Task: estimate the Boltzmann equation in r²SCAN+rVV10 result for cuprous telluride [C2/m, #12] (temperature: 40) (remark: without scattering by electrons; metallic, and in good metals electrons carry most of the heat; the lattice part leaves out scattering by electrons, so may be too high).
Answer: mean lattice thermal conductivity at 40 K by the Boltzmann equation in r2SCAN 19.50 W/(m K), lattice thermal conductivity in its worst direction at 40 K by the Boltzmann equation in r2SCAN 8.93 W/(m K) and ratio of the best direction's lattice thermal conductivity to the worst's at 40 K by the Boltzmann equation in r2SCAN 2.83